MACE-MPA-0 (machine-learned potential) run on tetragonal intermetallic Ir2PtNiAl4 [P4mm], Co incorporated on the Ir sublattice (Co_Ir) (8-fold site), 1-in-8 replacement finished: substitution energy = 0.72 eV
HSE run on orthorhombic VAlF5 (vanadium aluminum fluoride) [Immm] finished: largest atomic spin magnetic moment = 2.426 μ_B
HSE run on CaGeO3 perovskite [Pnma], Pd incorporated on the Ca sublattice (Pd_Ca), 1-in-8 replacement finished: lattice parameter along the a axis = 5.292 Å, b = 7.429 Å, unit cell dimension c = 5.235 Å, average of the 8 shortest interatomic distances from the doping site = 2.472 Å, relative variation of the volume per atom = -0.342 %
r2SCAN+rVV10 run on rhombohedral intermetallic MgCu5 (10-10) [R32], 5.2 Å thick finished: surface formation energy = 1.76 J m⁻²
MS0 run on rhombohedral SrSnS3 (strontium tin sulfide) [R-3], (11-20)-oriented surface, 6.8 Å thick finished: electron affinity χ = 4.28 eV
BLYP run on orthorhombic intermetallic NiCuSn2 [Pmma] finished: density of states N(E) averaged over approximately E_F ± 0.4 eV = 0.486 states/eV per atom
GGA-PBEsol run on cubic TiMn2Sb (titanium manganese antimonide) [Fm-3m] finished: lowest Γ-point phonon frequency excluding acoustic modes (imaginary reported as negative) = 228.0 cm-1
r²SCAN run on tetragonal intermetallic TiTa2Ru4Al (110) [P4/mmm], 10.9 Å thick finished: average nearest-neighbor distance = 2.599 Å, film thickness (nucleus to nucleus) = 9.068 Å, minimum atomic pair distance r_min = 2.506 Å